Simulation summary

* cleavage of the AlCl–SiH3O bond in gas-phase AlCl(OSiH3): CCSD(T)//ωB97X-D3(BJ) (remark: not checked against measurements) energy required to break the bond at T = 0 K 3.75 eV
* gas-phase dissociation InMe(iPr) → In(iPr) + CH3: PBE0-D3(BJ)//ωB97X-D3(BJ) (remark: not checked against measurements) energy required to break the bond at T = 0 K 1.18 eV
* removal of one iodine atom from an isolated RhOI2 molecule to leave RhOI: ωB97M-V//ωB97X-D3(BJ) (remark: not checked against measurements; unsure, as CCSD(T) disagrees) energy required to break the bond at T = 0 K 1.63 eV
* cleavage of the ZnCl2–H2O bond in gas-phase ZnCl2(OH2): CCSD(T)//ωB97X-D3(BJ) (remark: not checked against measurements) energy required to break the bond at T = 0 K 0.58 eV
* gas-phase dissociation AlH3(thf) → AlH3 + THF, thf: tetrahydrofuran: r²SCAN-D4//ωB97X-D3(BJ) (remark: not checked against measurements) energy required to break the bond at T = 0 K 1.09 eV
* gas-phase dissociation Ta(tBu)Cl4 → Ta(tBu)Cl3 + Cl: r²SCAN-D4//ωB97X-D3(BJ) (remark: not checked against measurements) energy required to break the bond at T = 0 K 3.85 eV
* gas-phase dissociation Cu(OH)(Me-amd) → Cu(OH) + Me-amd, Me-amd: N,N'-dimethylacetamidinato: ωB97M-V//ωB97X-D3(BJ) (remark: not checked against measurements) energy required to break the bond at T = 0 K 2.66 eV
* gas-phase dissociation RuCp(allyl)(CO) → RuCp(CO) + allyl: PBE0-D3(BJ)//ωB97X-D3(BJ) (remark: not checked against measurements) energy required to break the bond at T = 0 K 3.53 eV
* gas-phase dissociation SnH3(iPr) → SnH2(iPr) + H: B2GP-PLYP-D3(BJ)//ωB97X-D3(BJ) (remark: not checked against measurements) energy required to break the bond at T = 0 K 3.13 eV
* homolytic cleavage of the Pd–Cl bond in gaseous PdCl: ωB97M-V//ωB97X-D3(BJ) (remark: not checked against measurements) energy required to break the bond at T = 0 K 2.80 eV
* gas-phase dissociation HfMe3 → HfMe2 + CH3: PBE0-D3(BJ)//ωB97X-D3(BJ) (remark: not checked against measurements; the spin-orbit correction may lower a closed shell slightly too much) energy required to break the bond at T = 0 K 3.13 eV
* the gas-phase dissociation SbS → Sb + S: PBE0-D3(BJ)//ωB97X-D3(BJ) (remark: not checked against measurements) energy required to break the bond at T = 0 K 3.65 eV
* gas-phase dissociation SiMe3(NHSiMe3) → SiMe2(NHSiMe3) + CH3: B2GP-PLYP-D3(BJ)//ωB97X-D3(BJ) (remark: not checked against measurements) energy required to break the bond at T = 0 K 3.84 eV
* cleavage of the SnCl4–NH3 bond in gas-phase SnCl4(NH3): ωB97M-V//ωB97X-D3(BJ) (remark: not checked against measurements) energy required to break the bond at T = 0 K 0.61 eV
* gas-phase dissociation TiCl3(OEt) → TiCl3 + OEt: PBE0-D3(BJ)//ωB97X-D3(BJ) (remark: not checked against measurements; a structure keeps a stray imaginary mode) energy required to break the bond at T = 0 K 3.89 eV
* gas-phase dissociation ZnMe(SH) → Zn(SH) + CH3: CCSD(T)//ωB97X-D3(BJ) (remark: not checked against measurements) energy required to break the bond at T = 0 K 3.22 eV
* gas-phase dissociation Fe(CO)3(NCMe) → Fe(CO)2(NCMe) + CO, NCMe: acetonitrile: PBE0-D3(BJ)//ωB97X-D3(BJ) (remark: not checked against measurements; a ground state's spin is unsure) energy required to break the bond at T = 0 K 1.47 eV
* the gas-phase dissociation MoOBr → MoO + Br: CCSD(T)//ωB97X-D3(BJ) (remark: not checked against measurements; some of this molecule's thresholds have a large triples correction) energy required to break the bond at T = 0 K 4.12 eV
* gas-phase dissociation BMe2(NSi2H6) → BMe(NSi2H6) + CH3: r²SCAN-D4//ωB97X-D3(BJ) (remark: not checked against measurements) energy required to break the bond at T = 0 K 3.97 eV
* the gas-phase dissociation GeMe3(CH2tBu) → GeMe3 + CH2tBu: r²SCAN-D4//ωB97X-D3(BJ) (remark: not checked against measurements) energy required to break the bond at T = 0 K 3.00 eV
* removal of one fluorine atom from an isolated (CF3CO)2O molecule to leave CF3C(O)OC(O)CF2, parent molecule: trifluoroacetic anhydride: B2GP-PLYP-D3(BJ)//ωB97X-D3(BJ) (remark: not checked against measurements) energy required to break the bond at T = 0 K 4.86 eV
* dissociation of gaseous In(SH) into In and SH: ωB97M-V//ωB97X-D3(BJ) (remark: not checked against measurements) energy required to break the bond at T = 0 K 3.19 eV
* gas-phase dissociation SnMe2Br2 → SnMe2Br + Br: CCSD(T)//ωB97X-D3(BJ) (remark: not checked against measurements) energy required to break the bond at T = 0 K 3.48 eV
* removal of one hydrogen atom from an isolated CHF2Cl molecule to leave CF2Cl: PBE0-D3(BJ)//ωB97X-D3(BJ) (remark: not checked against measurements) energy required to break the bond at T = 0 K 4.11 eV
* removal of one hydrogen atom from an isolated MnH(CO)3 molecule to leave Mn(CO)3: PBE0-D3(BJ)//ωB97X-D3(BJ) (remark: not checked against measurements; a ground state's spin is unsure) energy required to break the bond at T = 0 K 2.39 eV
* the gas-phase dissociation AlH(NEtMe2) → AlH + NEtMe2: r²SCAN-D4//ωB97X-D3(BJ) (remark: not checked against measurements) energy required to break the bond at T = 0 K 0.80 eV
* gas-phase dissociation SiMe(SH) → SiMe + SH: CCSD(T)//ωB97X-D3(BJ) (remark: not checked against measurements) energy required to break the bond at T = 0 K 3.77 eV
* removal of one chlorine atom from an isolated WOCl4 molecule to leave WOCl3: PBE0-D3(BJ)//ωB97X-D3(BJ) (remark: not checked against measurements) energy required to break the bond at T = 0 K 2.94 eV
* gas-phase dissociation GaMe(nBu) → Ga(nBu) + CH3: B2GP-PLYP-D3(BJ)//ωB97X-D3(BJ) (remark: not checked against measurements) energy required to break the bond at T = 0 K 1.43 eV
* gas-phase dissociation Mg(thd)2 → Mg(thd) + thd, thd: 2,2,6,6-tetramethyl-3,5-heptanedionato: ωB97M-V//ωB97X-D3(BJ) (remark: not checked against measurements) energy required to break the bond at T = 0 K 5.61 eV
* the gas-phase dissociation IrCp(CO)(OH2) → IrCp(CO) + H2O: B2GP-PLYP-D3(BJ)//ωB97X-D3(BJ) (remark: not checked against measurements; a ground state's spin is unsure) energy required to break the bond at T = 0 K 0.99 eV
* the gas-phase dissociation SF5 → SF4 + F: ωB97M-V//ωB97X-D3(BJ) (remark: not checked against measurements) energy required to break the bond at T = 0 K 1.59 eV